Calculated properties

r2SCAN-D4//ωB97X-D3(BJ) gives the gas-phase dissociative electron attachment e⁻ + BMe2Et → BMeEt⁻ + CH3 (remark: not checked against measurements) a thermodynamic threshold energy at 0 K of 4.11 eV.

r2SCAN-D4//ωB97X-D3(BJ) predicts that gas-phase negative ion formation via e⁻ + SF3Br → SF2Br⁻ + F (remark: not checked against measurements) has a thermodynamic threshold energy at 0 K of 0.33 eV.

CCSD(T)//ωB97X-D3(BJ) gives the InO⁺ (weakly bound adduct) + O + 2e⁻ channel in electron-impact ionization of gas-phase InO2 (remark: not checked against measurements; a large triples correction) a thermodynamic threshold energy at 0 K of 11.29 eV.

r2SCAN-D4//ωB97X-D3(BJ) predicts that Cl⁻ production by DEA to gas-phase GaCl2I with GaClI as the neutral fragment (remark: not checked against measurements) has a thermodynamic threshold energy at 0 K of 0.41 eV.

CCSD(T)//ωB97X-D3(BJ) predicts that the gas-phase ion-pair formation e⁻ + GeMe2I2 → GeMeI2⁻ + CH3⁺ + e⁻ (remark: not checked against measurements) has a thermodynamic threshold energy at 0 K of 9.93 eV.

B2GP-PLYP-D3(BJ)//ωB97X-D3(BJ) predicts that the gas-phase dissociative ionization e⁻ + MeNHNH2 → NH2NHCH2 + H⁺ + 2 e⁻ (parent molecule: methylhydrazine) (remark: this method's mean absolute error is over its lab check's limit) has a thermodynamic threshold energy at 0 K of 17.41 eV.

PBE0-D3(BJ)//ωB97X-D3(BJ) predicts that F⁻ production by DEA to gas-phase GaHFCl with GaHCl as the neutral fragment (remark: not checked against measurements) has a thermodynamic threshold energy at 0 K of 2.05 eV.

r2SCAN-D4//ωB97X-D3(BJ) predicts that the gas-phase dissociative electron attachment e⁻ + PH2(NMe2) → PH2⁻ + NMe2 (remark: not checked against measurements) has a thermodynamic threshold energy at 0 K of 1.35 eV.

r2SCAN-D4//ωB97X-D3(BJ) predicts that the gas-phase ion-pair formation e⁻ + ReO2Cl3 → ReO2Cl2⁺ + Cl⁻ + e⁻ (remark: not checked against measurements) has a thermodynamic threshold energy at 0 K of 7.25 eV.

r2SCAN-D4//ωB97X-D3(BJ) predicts that the WF4⁺ + OH + 2e⁻ channel in electron ionization of gas-phase WF4(OH) (remark: not checked against measurements) has a thermodynamic threshold energy at 0 K of 12.82 eV.

CCSD(T)//ωB97X-D3(BJ) gives the gas-phase dissociative ionization e⁻ + ZnMe(SMe) → ZnMe + SMe⁺ + 2 e⁻ (remark: not checked against measurements) a thermodynamic threshold energy at 0 K of 12.70 eV.

ωB97M-V//ωB97X-D3(BJ) gives the gas-phase dissociative electron attachment e⁻ + ScMe2(OH) → ScMe2⁻ + OH (remark: not checked against measurements) a thermodynamic threshold energy at 0 K of 4.79 eV.

B2GP-PLYP-D3(BJ)//ωB97X-D3(BJ) gives the gas-phase dissociative electron attachment e⁻ + SiCl3(OMe) → SiCl3⁻ + OCH3 (remark: not checked against measurements) a thermodynamic threshold energy at 0 K of 2.17 eV.

PBE0-D3(BJ)//ωB97X-D3(BJ) gives gas-phase negative ion formation via e⁻ + TeOF → TeF⁻ + O (remark: not checked against measurements) a thermodynamic threshold energy at 0 K of 1.76 eV.

PBE0-D3(BJ)//ωB97X-D3(BJ) gives the gas-phase ion-pair formation e⁻ + BBr3(thf) → BBr2(thf)⁺ + Br⁻ + e⁻ (thf: tetrahydrofuran) (remark: not checked against measurements) a thermodynamic threshold energy at 0 K of 5.85 eV.

r2SCAN-D4//ωB97X-D3(BJ) predicts that the gas-phase ion-pair formation e⁻ + Ti(GeH3)Cl3 → TiCl3⁻ + GeH3⁺ + e⁻ (remark: not checked against measurements) has a thermodynamic threshold energy at 0 K of 8.06 eV.

PBE0-D3(BJ)//ωB97X-D3(BJ) predicts that the gas-phase dissociative electron attachment e⁻ + BCpCl2 → BCl2⁻ + Cp (remark: not checked against measurements) has a thermodynamic threshold energy at 0 K of 2.35 eV.

r2SCAN-D4//ωB97X-D3(BJ) predicts that the reaction IrF3(OH)(g) + e⁻ → IrF2(OH)⁺(g) + F(g) + 2e⁻ (remark: not checked against measurements) has a thermodynamic threshold energy at 0 K of 13.70 eV.

ωB97M-V//ωB97X-D3(BJ) predicts that the gas-phase ion-pair formation e⁻ + WClBr → WBr⁺ + Cl⁻ + e⁻ (remark: not checked against measurements; a ground state's spin is unsure) has a thermodynamic threshold energy at 0 K of 8.77 eV.

ωB97M-V//ωB97X-D3(BJ) gives the gas-phase dissociative ionization e⁻ + RhI(CO)2 → Rh(CO)2⁺ + I + 2 e⁻ (remark: not checked against measurements; a ground state's spin is unsure) a thermodynamic threshold energy at 0 K of 10.19 eV.

r2SCAN-D4//ωB97X-D3(BJ) gives the gas-phase ion-pair formation e⁻ + Ir(acac)3 → Ir(acac)2⁺ + acac⁻ + e⁻ (acac: acetylacetonato) (remark: not checked against measurements; an electronic state is unsure) a thermodynamic threshold energy at 0 K of 7.22 eV.

r2SCAN-D4//ωB97X-D3(BJ) gives the gas-phase dissociative ionization e⁻ + SiMe2(NMe2) → SiMe2 + NMe2⁺ + 2 e⁻ (remark: not checked against measurements; a ground state's spin is unsure; the ion is taken intact, though it has a lower isomer) a thermodynamic threshold energy at 0 K of 11.59 eV.

CCSD(T)//ωB97X-D3(BJ) predicts that the gas-phase dissociative electron attachment e⁻ + BF2Br → BF2 + Br⁻ (remark: not checked against measurements) has a thermodynamic threshold energy at 0 K of 1.11 eV.

r2SCAN-D4//ωB97X-D3(BJ) gives the gas-phase EI fragmentation pathway PtF4 + e⁻ → PtF3 + F⁺ + 2e⁻ (remark: not checked against measurements) a thermodynamic threshold energy at 0 K of 21.09 eV.

r2SCAN-D4//ωB97X-D3(BJ) gives the gas-phase dissociative electron attachment e⁻ + ZnHEt → ZnH + C2H5⁻ (remark: not checked against measurements) a thermodynamic threshold energy at 0 K of 3.05 eV.

B2GP-PLYP-D3(BJ)//ωB97X-D3(BJ) gives electron-impact ion-pair formation from gas-phase Li(OAc) giving Li⁺ + OAc⁻ (remark: not checked against measurements) a thermodynamic threshold energy at 0 K of 7.43 eV.

r2SCAN-D4//ωB97X-D3(BJ) gives the gas-phase dissociative electron attachment e⁻ + Hf(MeCp)Me(OMe) → HfMe(OMe)⁻ + MeCp (remark: not checked against measurements) a thermodynamic threshold energy at 0 K of 4.06 eV.

CCSD(T)//ωB97X-D3(BJ) predicts that the gas-phase dissociative electron attachment e⁻ + SiMe3I → SiMe3 + I⁻ (remark: not checked against measurements) has a thermodynamic threshold energy at 0 K of 0.53 eV.

CCSD(T)//ωB97X-D3(BJ) predicts that the gas-phase DEA channel MnI(CO) + e⁻ → MnI⁻ + CO (remark: not checked against measurements; spin-contaminated) has a thermodynamic threshold energy at 0 K of -1.19 eV.

CCSD(T)//ωB97X-D3(BJ) predicts that the gas-phase dissociative ionization e⁻ + GeCl(OEt) → Ge(OEt)⁺ + Cl + 2 e⁻ (remark: not checked against measurements) has a thermodynamic threshold energy at 0 K of 10.64 eV.

PBE0-D3(BJ)//ωB97X-D3(BJ) predicts that the gas-phase dissociative electron attachment e⁻ + Ta(OMe)3 → Ta(OMe)2 + OCH3⁻ (remark: not checked against measurements; a ground state's spin is unsure) has a thermodynamic threshold energy at 0 K of 3.33 eV.

CCSD(T)//ωB97X-D3(BJ) predicts that gas-phase negative ion formation via e⁻ + MoOFCl → MoOF⁻ + Cl (remark: not checked against measurements; some of this molecule's thresholds have a large triples correction) has a thermodynamic threshold energy at 0 K of 2.92 eV.